At the rev-vdW-DF2 level, AlCl₃I on Al/Sc-terminated Al₃Sc(111) shows a shortest bond from adsorbate Cl to surface Sc of 2.66 Å, a shortest bond from adsorbate I to surface Sc of 3.14 Å, a longest Al-Cl bond length within the adsorbate of 2.21 Å and a Al-I bond length within the adsorbate of 2.69 Å.

At the rev-vdW-DF2 level, cyclo[CH(SiCl)CHCHCHCH] adsorbed on Sc/Si-terminated ScSi(010) (axes c < a < b) (remark: the program warned about an electronic state; some starts fell apart, so it may be short-lived) shows a shortest bond from adsorbate Cl to surface Sc of 2.53 Å, a shortest bond from adsorbate Si to surface Si of 2.54 Å, a shortest bond from adsorbate Si to surface Sc of 2.60 Å, a shortest bond from adsorbate C to surface Sc of 2.15 Å, a shortest bond from adsorbate H to surface Sc of 1.98 Å and a Cl-Si bond length within the adsorbate of 2.37 Å.